Computed values

1. Au3Ag2S3 (space group C2): r2SCAN+rVV10 second-order elastic constant C44 5.6 GPa, second-order elastic constant C55 27.3 GPa, second-order elastic constant C66 10.4 GPa, second-order elastic constant C15 24.5 GPa, second-order elastic constant C25 6.5 GPa, second-order elastic constant C35 1.4 GPa
2. Pd5TiGe (space group P4/mmm): DFT-r2SCAN second-order elastic constant C11 253 GPa, second-order elastic constant C12 147 GPa, second-order elastic constant C13 139 GPa, second-order elastic constant C33 248 GPa, second-order elastic constant C44 83.5 GPa, second-order elastic constant C66 94.4 GPa